rev-vdW-DF2 run on PdZrWSe6 (Cm) (remark: doubtful: it includes the strain energy of another functional's geometry) finished: ΔEf = -0.61 eV/atom